DFT results

We ran SOGGA on a neutral Ag-on-Au antisite (next to 1 Ag, 1 Pd and 6 Sn) in Pd3Au4AgSn8 (P-3m1) (48-atom cell) and found that its DOS near E<sub>F</sub> (about ±0.4 eV) is 0.376 states/eV per atom.
When a neutral W vacancy (next to 2 Mo and 6 W) in ordered W<sub>0.875</sub>Mo<sub>0.125</sub> (#229) (32 atoms/cell) is calculated with LDA, the DOS near E<sub>F</sub> (about ±0.4 eV) is 0.504 states/eV per atom.
When TiNb5C2N4 (P1) is calculated with BEEF-vdW, the DOS near E<sub>F</sub> (about ±0.4 eV) is 0.411 states/eV per atom.
We ran HSE03 on neutral B in an interstitial position in Ta<sub>4</sub>AlSi (#124) (24 atoms/cell) and found that its DOS near E<sub>F</sub> (about ±0.4 eV) is 0.456 states/eV per atom.
When a Cd-for-Mg substitution (site 2 of 3) in Ba<sub>2</sub>Mg<sub>4</sub>InGa<sub>3</sub> (#115) (1 out of 16) is calculated with LDA, the DOS near E<sub>F</sub> (about ±0.4 eV) is 0.627 states/eV per atom.
When a Nb-for-Ti substitution in L12 TiIr<sub>3</sub> (#221) (1 out of 8) is calculated with HSE06, the DOS near E<sub>F</sub> (about ±0.4 eV) is 0.486 states/eV per atom.
When a neutral Au vacancy in TiAu<sub>4</sub>Zn<sub>3</sub> (#123) (32 atoms/cell) is calculated with r2SCAN+SOC, the DOS near E<sub>F</sub> (about ±0.4 eV) is 0.469 states/eV per atom.
When NbPd<sub>5</sub>Al (#123) is calculated with optB88-vdW, the DOS near E<sub>F</sub> (about ±0.4 eV) is 0.522 states/eV per atom.
We ran WC on an Y-for-Hf substitution in dihafnium silicide (Hf<sub>2</sub>Si) (#140) (1 out of 16) and found that its DOS near E<sub>F</sub> (about ±0.4 eV) is 0.561 states/eV per atom.
When V substituting for Mn in MnB (I41/amd) (1 in 16) is calculated with HSE06, the DOS near E<sub>F</sub> (about ±0.4 eV) is 0.258 states/eV per atom, the spin polarisation of the electronic states near the Fermi level is -13.56 %, the total magnetic moment per cell is 38.87 μ_B and the maximum site-projected spin moment is 2.995 μ_B.
When a neutral La vacancy in La2Ir4GeSi3 (P-4m2) (30-atom cell) is calculated with HSE06, the DOS near E<sub>F</sub> (about ±0.4 eV) is 0.414 states/eV per atom.
When dicalcium cuprate (Ca<sub>2</sub>CuO<sub>3</sub>) (#71) is calculated with PBEsol, the DOS near E<sub>F</sub> (about ±0.4 eV) is 0.125 states/eV per atom.
When a neutral Pd vacancy in La<sub>3</sub>PdGe<sub>3</sub> (#44) (35 atoms/cell) is calculated with HSE06, the DOS near E<sub>F</sub> (about ±0.4 eV) is 0.574 states/eV per atom.
We ran r2SCAN+D3(BJ)+SOC on D019 Ti3Sn (P63/mmc) and found that its DOS near E<sub>F</sub> (about ±0.4 eV) is 1.073 states/eV per atom.
When Ti3Ni2Al (P4/mmm) is calculated with GAM, the DOS near E<sub>F</sub> (about ±0.4 eV) is 1.154 states/eV per atom.
We ran PBEsol on neutral antisite Ga on the Au sublattice in Ca<sub>3</sub>Au<sub>2</sub>Ga<sub>7</sub> (#12) (36 atoms/cell) and found that its DOS near E<sub>F</sub> (about ±0.4 eV) is 0.340 states/eV per atom.
When Sm<sub>3</sub>YRh<sub>4</sub> (#229) is calculated with PBEsol, the DOS near E<sub>F</sub> (about ±0.4 eV) is 3.161 states/eV per atom, the spin polarisation of the electronic states near the Fermi level is 83.99 %, the maximum site-projected spin moment is 5.408 μ_B and the SmRh–YRh mixing energy (Pm-3m endmembers as reference) is 14.67 meV atom⁻¹.
We ran HSE06 on Rh substituting for In in Ti2InN (P63/mmc) (1 in 8) and found that its DOS near E<sub>F</sub> (about ±0.4 eV) is 0.372 states/eV per atom.
When a neutral Nb vacancy (next to 4 C and 2 N) in ZrNbCN (#25) (32 atoms/cell) is calculated with HSE12s, the DOS near E<sub>F</sub> (about ±0.4 eV) is 0.252 states/eV per atom.
When VPtAl<sub>2</sub> (#123) is calculated with r2SCAN (remark: doubtful: the average over energy may be far from the value at the Fermi level itself, and can even change the other way), the DOS near E<sub>F</sub> (about ±0.4 eV) is 0.583 states/eV per atom.
When W2HfTiSi2Ge6 (C2) is calculated with revTPSS, the DOS near E<sub>F</sub> (about ±0.4 eV) is 0.416 states/eV per atom.
We ran PBEsol on Ge<sub>7</sub>C<sub>5</sub> (#8) (remark: doubtful) and found that its DOS near E<sub>F</sub> (about ±0.4 eV) is 0.145 states/eV per atom.
When Nb<sub>3</sub>B<sub>2</sub> (#127) is calculated with r2SCAN+D3(BJ)-ATM, the DOS near E<sub>F</sub> (about ±0.4 eV) is 0.292 states/eV per atom.
When a neutral Ti-on-Mo antisite (site 2 of 3) in TiMo7 (R-3m) (32-atom cell) is calculated with LDA, the DOS near E<sub>F</sub> (about ±0.4 eV) is 0.592 states/eV per atom.